Simulation summary

Ti$_2$Rh$_3$ (space group I4/mmm, tetragonal) was studied in DFT (r2SCAN), where its ⟨V$_{Bader}$⟩(Ti) equals 9.0 Å³ and its ⟨V$_{Bader}$⟩(Rh) equals 18.4 Å³.
Within DFT (r2SCAN), La$_3$YCu$_2$ (space group Pmc2$_1$, orthorhombic) is found to have a ⟨V$_{Bader}$⟩(La) of 27.6 Å³, a ⟨V$_{Bader}$⟩(Y) of 21.4 Å³ and a ⟨V$_{Bader}$⟩(Cu) of 30.2 Å³.
Within r2SCAN+rVV10, Ag2InAlSe4 (space group I-4) is found to have a ⟨V$_{Bader}$⟩(Ag) of 23.5 Å³, a ⟨V$_{Bader}$⟩(In) of 20.8 Å³, a ⟨V$_{Bader}$⟩(Al) of 6.3 Å³ and a ⟨V$_{Bader}$⟩(Se) of 33.3 Å³.
Within r2SCAN+rVV10, TlBeCl$_3$ (space group C2/m, monoclinic) is found to have a ⟨V$_{Bader}$⟩(Tl) of 30.1 Å³, a ⟨V$_{Bader}$⟩(Be) of 1.8 Å³ and a ⟨V$_{Bader}$⟩(Cl) of 29.4 Å³.
Within DFT (r2SCAN), Mg$_2$Zn$_3$Sn (space group P6$_3$/mmc, hexagonal) is found to have a ⟨V$_{Bader}$⟩(Mg) of 7.5 Å³, a ⟨V$_{Bader}$⟩(Zn) of 19.9 Å³ and a ⟨V$_{Bader}$⟩(Sn) of 41.1 Å³.
Within DFT (r2SCAN), La2PtSi3 (space group P6/mmm) is found to have a ⟨V$_{Bader}$⟩(La) of 22.0 Å³, a ⟨V$_{Bader}$⟩(Pt) of 27.2 Å³ and a ⟨V$_{Bader}$⟩(Si) of 20.3 Å³.
Sc5ZrRh4 (space group P4/mmm) was studied in DFT (r2SCAN), where its ⟨V$_{Bader}$⟩(Sc) equals 10.9 Å³, its ⟨V$_{Bader}$⟩(Zr) equals 29.4 Å³ and its ⟨V$_{Bader}$⟩(Rh) equals 24.0 Å³.
Within DFT (r2SCAN), Y$_3$Pt$_4$In$_7$ (space group C2/m, monoclinic) is found to have a ⟨V$_{Bader}$⟩(Y) of 16.6 Å³, a ⟨V$_{Bader}$⟩(Pt) of 27.4 Å³ and a ⟨V$_{Bader}$⟩(In) of 20.9 Å³.
Within r2SCAN+rVV10, Na$_2$AgPSe$_4$ (space group I$\bar{4}$, tetragonal) is found to have a ⟨V$_{Bader}$⟩(Na) of 10.6 Å³, a ⟨V$_{Bader}$⟩(Ag) of 24.4 Å³, a ⟨V$_{Bader}$⟩(P) of 14.9 Å³ and a ⟨V$_{Bader}$⟩(Se) of 34.8 Å³.
Within DFT (r2SCAN), KAuP$_2$ (space group C2/c, monoclinic) is found to have a ⟨V$_{Bader}$⟩(K) of 20.1 Å³, a ⟨V$_{Bader}$⟩(Au) of 28.9 Å³ and a ⟨V$_{Bader}$⟩(P) of 23.9 Å³.
Zn$_3$GaCr$_8$S$_{16}$ (space group R3m, rhombohedral) was studied in DFT (r2SCAN), where its ⟨V$_{Bader}$⟩(Zn) equals 13.4 Å³, its ⟨V$_{Bader}$⟩(Ga) equals 13.5 Å³, its ⟨V$_{Bader}$⟩(Cr) equals 9.6 Å³ and its ⟨V$_{Bader}$⟩(S) equals 23.1 Å³.
Within DFT (r2SCAN), LiNd$_4$AgO$_8$ (space group Cmmm, orthorhombic) is found to have a ⟨V$_{Bader}$⟩(Li) of 3.5 Å³, a ⟨V$_{Bader}$⟩(Ag) of 15.5 Å³, a ⟨V$_{Bader}$⟩(Nd) of 16.3 Å³ and a ⟨V$_{Bader}$⟩(O) of 13.9 Å³.
Sr2InBiAs (space group P21/m) was studied in r2SCAN+rVV10, where its ⟨V$_{Bader}$⟩(Sr) equals 21.1 Å³, its ⟨V$_{Bader}$⟩(In) equals 27.5 Å³, its ⟨V$_{Bader}$⟩(Bi) equals 44.4 Å³ and its ⟨V$_{Bader}$⟩(As) equals 42.7 Å³.
Within DFT (r2SCAN), Ti$_2$Rh$_5$Al (space group Pbam, orthorhombic) is found to have a ⟨V$_{Bader}$⟩(Ti) of 8.9 Å³, a ⟨V$_{Bader}$⟩(Rh) of 17.6 Å³ and a ⟨V$_{Bader}$⟩(Al) of 5.4 Å³.
Cu3MnCr8Se16 (space group R3m) was studied in DFT (r2SCAN), where its ⟨V$_{Bader}$⟩(Cu) equals 15.0 Å³, its ⟨V$_{Bader}$⟩(Mn) equals 14.5 Å³, its ⟨V$_{Bader}$⟩(Cr) equals 10.6 Å³ and its ⟨V$_{Bader}$⟩(Se) equals 26.5 Å³.
Within DFT (r2SCAN), Mn$_2$TiSn (space group Fm$\bar{3}$m, cubic) is found to have a ⟨V$_{Bader}$⟩(Mn) of 15.0 Å³, a ⟨V$_{Bader}$⟩(Ti) of 12.3 Å³ and a ⟨V$_{Bader}$⟩(Sn) of 22.6 Å³.
Within r2SCAN+U, orthorhombic langbeinite-type K$_2$Co$_2$(SO$_4$)$_3$ is found to have a ⟨V$_{Bader}$⟩(K) of 19.7 Å³, a ⟨V$_{Bader}$⟩(Co) of 9.2 Å³, a ⟨V$_{Bader}$⟩(S) of 3.4 Å³ and a ⟨V$_{Bader}$⟩(O) of 14.8 Å³.
Within r2SCAN+rVV10, C$_{24}$H$_{30}$Cd$_2$N$_2$O$_{10}$ (space group P$\bar{1}$, triclinic) is found to have a ⟨V$_{Bader}$⟩(N) of 11.0 Å³, a ⟨V$_{Bader}$⟩(H) of 5.4 Å³, a ⟨V$_{Bader}$⟩(Cd) of 16.4 Å³, a ⟨V$_{Bader}$⟩(C) of 8.8 Å³ and a ⟨V$_{Bader}$⟩(O) of 16.9 Å³.
Within DFT (r2SCAN), Mo3N2 (space group R-3m) is found to have a ⟨V$_{Bader}$⟩(Mo) of 12.7 Å³ and a ⟨V$_{Bader}$⟩(N) of 8.9 Å³.
ScMgPdZn (space group F$\bar{4}$3m, cubic) was studied in DFT (r2SCAN), where its ⟨V$_{Bader}$⟩(Sc) equals 11.3 Å³, its ⟨V$_{Bader}$⟩(Mg) equals 6.0 Å³, its ⟨V$_{Bader}$⟩(Pd) equals 28.7 Å³ and its ⟨V$_{Bader}$⟩(Zn) equals 22.8 Å³.
Y$_3$InC$_3$ (space group Pmma, orthorhombic) was studied in DFT (r2SCAN), where its ⟨V$_{Bader}$⟩(Y) equals 16.2 Å³, its ⟨V$_{Bader}$⟩(In) equals 33.1 Å³ and its ⟨V$_{Bader}$⟩(C) equals 16.5 Å³.
Within DFT (r2SCAN), HfZr$_5$P$_6$ (space group C2/m, monoclinic) is found to have a ⟨V$_{Bader}$⟩(Hf) of 13.2 Å³, a ⟨V$_{Bader}$⟩(Zr) of 13.5 Å³ and a ⟨V$_{Bader}$⟩(P) of 23.3 Å³.
Within DFT (r2SCAN), PbSeO3 (space group P21/c) is found to have a ⟨V$_{Bader}$⟩(Pb) of 21.8 Å³, a ⟨V$_{Bader}$⟩(Se) of 14.8 Å³ and a ⟨V$_{Bader}$⟩(O) of 14.5 Å³.
CoNi2CuAl4 (space group R-3m) was studied in DFT (r2SCAN), where its ⟨V$_{Bader}$⟩(Co) equals 18.3 Å³, its ⟨V$_{Bader}$⟩(Ni) equals 18.3 Å³, its ⟨V$_{Bader}$⟩(Cu) equals 16.8 Å³ and its ⟨V$_{Bader}$⟩(Al) equals 6.0 Å³.
Tl2BaTa2O7 (space group I4/mmm) was studied in DFT (r2SCAN), where its ⟨V$_{Bader}$⟩(Tl) equals 27.4 Å³, its ⟨V$_{Bader}$⟩(Ba) equals 20.3 Å³, its ⟨V$_{Bader}$⟩(Ta) equals 9.1 Å³ and its ⟨V$_{Bader}$⟩(O) equals 13.3 Å³.
Within r2SCAN+rVV10, Rb$_2$PbSeS (space group P2$_1$/m, monoclinic) is found to have a ⟨V$_{Bader}$⟩(Rb) of 29.6 Å³, a ⟨V$_{Bader}$⟩(Pb) of 29.0 Å³, a ⟨V$_{Bader}$⟩(Se) of 44.6 Å³ and a ⟨V$_{Bader}$⟩(S) of 39.8 Å³.
NaAcTe$_2$ (space group R$\bar{3}$m, rhombohedral) was studied in r2SCAN+rVV10, where its ⟨V$_{Bader}$⟩(Na) equals 10.6 Å³, its ⟨V$_{Bader}$⟩(Ac) equals 27.4 Å³ and its ⟨V$_{Bader}$⟩(Te) equals 53.6 Å³.
Within DFT (r2SCAN), Ca$_3$Rh$_2$Ga$_4$ (space group C2/m, monoclinic) is found to have a ⟨V$_{Bader}$⟩(Ca) of 14.5 Å³, a ⟨V$_{Bader}$⟩(Rh) of 24.9 Å³ and a ⟨V$_{Bader}$⟩(Ga) of 24.0 Å³.
Within DFT (r2SCAN), InHfNbO$_6$ (space group P$\bar{3}$1c, trigonal) is found to have a ⟨V$_{Bader}$⟩(In) of 12.0 Å³, a ⟨V$_{Bader}$⟩(Hf) of 9.9 Å³, a ⟨V$_{Bader}$⟩(Nb) of 8.9 Å³ and a ⟨V$_{Bader}$⟩(O) of 13.4 Å³.
Ca$_2$CuIn$_8$ (space group P4/mmm, tetragonal) was studied in DFT (r2SCAN), where its ⟨V$_{Bader}$⟩(Ca) equals 14.3 Å³, its ⟨V$_{Bader}$⟩(Cu) equals 16.9 Å³ and its ⟨V$_{Bader}$⟩(In) equals 27.7 Å³.
La2Ir4Sn3Sb (space group P-4m2) was studied in DFT (r2SCAN), where its ⟨V$_{Bader}$⟩(La) equals 22.0 Å³, its ⟨V$_{Bader}$⟩(Ir) equals 24.7 Å³, its ⟨V$_{Bader}$⟩(Sn) equals 18.7 Å³ and its ⟨V$_{Bader}$⟩(Sb) equals 20.3 Å³.
Within DFT (r2SCAN), Sc$_2$Rh$_2$Zn (space group Immm, orthorhombic) is found to have a ⟨V$_{Bader}$⟩(Sc) of 11.2 Å³, a ⟨V$_{Bader}$⟩(Rh) of 24.1 Å³ and a ⟨V$_{Bader}$⟩(Zn) of 15.8 Å³.